[r2SCAN+rVV10 with HSE06 band edges] 2D heterostructure PtTeSe/MoTeSe: electron barrier from the lower sheet into the upper = -0.290 eV
[r2SCAN+rVV10] Cu(111)/LaZn5(0001): work of separation = 3.00 J/m², shortest distance across = 2.31 Å, contact potential = 0.111 eV
[r2SCAN+rVV10 with HSE06 band edges] Bi(0001) on Ta2O5(100) (B-type pentoxide structure): electron barrier = 0.571 eV
[r2SCAN+rVV10 with HSE06 band edges] SmSF(001)/CsPbCl3(100) heterostructure (remark: 4f levels left out): valence offset (film less substrate) = -0.499 eV, conduction offset (film less substrate) = -0.0131 eV
[r2SCAN+rVV10 with HSE06 band edges] SrSnO3(001)/AlInP2(112) [zincblende (110)] heterostructure: valence offset (film less substrate) = -2.98 eV, conduction offset (film less substrate) = -1.59 eV
[r2SCAN+rVV10] Pnma CaZrO3(010) on R-3m NaInSe2(10-14): work of separation = 1.12 J/m², shortest distance across = 2.28 Å, interface dipole = -1.88 eV
[r2SCAN+rVV10] 2D heterostructure YOBr/GaS: binding energy = 11.3 meV/Å², spacing = 3.51 Å, interface dipole = -0.0379 eV
[r2SCAN+rVV10] Au(111)/Ba5Ta4O15(0001): shortest distance across = 3.16 Å, interface dipole = 1.49 eV